Formula  Symmetry  Theory  Density-of-states mass of the electrons [mₑ]  Electron mass in the lightest direction [mₑ]  Electron mass in the heaviest direction [mₑ]  Electrons' distance to the next band at their edge [eV]  Density-of-states mass of the holes [mₑ]  Hole mass in the lightest direction [mₑ]
Mn4NiS5  I4/m  r2SCAN+rVV10  9.27  2.92  9.47  0.15  0.80  0.37
Li2Ge2O5  Ccc2  r²SCAN  0.52  0.49  0.55  2.30  5.22  2.38